Simulation summary

Crystal & System & Functional & Remark & Result \\
\hline
nitrided SiO2 layer on (110)-oriented Si & Si atom (bonded to 3 Si at 2.35 to 2.37 Å; 0.0 Å from the defect's centre; 0.6 Å into the Si from the interface) at a Si dangling bond (backed by three Si, a centre of the Pb family) (charge -1; 0.6 Å into the Si from the interface) in a stack & HSE06 ΔSCF & atoms' shifts narrowly missed their lab check; one small model of the interface; the frozen core made Si's shifts 12% too large in test molecules & core-level Si 2p binding-energy shift (relative to the mean line inside the Si without the defect) -1.52 eV \\
clean Mo(110) surface & Si atom (bonded to N and 3 C) of intact adsorbed SiMe3(NMe2), at a coverage of 0.89/nm² & r2SCAN on r2SCAN+rVV10 geometries & at best metastable, as a reacted form is lower; the hole is probably overscreened in this small cell & Bader charge of Si (with the core hole, counting its charge) 2.03 e; adsorbate's gain of Bader electrons with the core hole (which overstates the charge transfer) 0.43 \\
Ir-substituted (Al site) asymmetric 52.2° Σ75 (3 -4 0)/(2 -11 10) boundary in IrAl (CsCl type) & antisite coverage 2.98 atoms/nm², most stable arrangement identified & PBEsol + SOC + Landauer transport & the same calculation in r2SCAN missed its lab check on pure metals' clean boundaries; includes any change in the boundary's own structure; may not be converged & specific resistance added to the clean boundary's -0.87 fΩ m² \\
loss of neutral OH from Pb(OH)2⁻ to form Pb(OH)⁻ in the gas phase & - & ωB97M-V//ωB97X-D3(BJ) & not checked against measurements & dissociation energy at 0 K 3.37 eV \\